DFT results

When lanthanum-doped zinc blende ZnO, 4.17% of cation sites, with vacancy compensation on 2.08% of cation sites (σ = 0, single SQS configuration, Zn<sub>45</sub>La<sub>2</sub>O<sub>48</sub>) is calculated with r2SCAN+rVV10, the average AIM (Bader) charge of Zn is 1.28 e, the average AIM (Bader) charge of La is 2.10 e and the average AIM (Bader) charge of O is -1.28 e.